According to r²SCAN+D4, the (11-26) facet of rhombohedral As3Se4 in R-3m has a surface energy of 0.09 J m-2. According to RPA on RPBE's orbitals, for r²SCAN's lowest face, tetragonal LiPdBi in I4mm has a surface energy in the random phase approximation of 0.55 J m-2. At the DFT (r2SCAN) level, cubic HfZr26P27 in Fm-3m shows a bulk modulus B of 142 GPa. According to r²SCAN+rVV10, monoclinic ordered AgTe0.5Se0.5 in Cm has an average volume per atom of 26.0 Å³ per atom. According to PBEsol+U+V (U and V by linear response), orthorhombic Dy2MnSbO7 in Imma (element: Mn) (remark: 4f moments left out) has a maximum atomic moment m_max within PBEsol+U+V of 3.49 μ_B. At the DFT (r2SCAN) level, Li2Ag6Al in P42/mnm shows a ρ of 7.84 g cm⁻³, a signed distance to the hull of all other phases (positive above) of 5 meV atom⁻¹, an E_coh per atom of 2.81 eV per atom and a Fermi-level density of states of 0.29 per eV per atom. According to DFT (r2SCAN), the (211) surface of LiNdSn2O6 in Pmc21 (remark: may be polar) has a surface energy of 1.59 J m-2. At the DFT (r2SCAN) level, tetragonal Hf3MnRu4 in P4/mmm shows a magnetic moment of 0.00 μB/atom.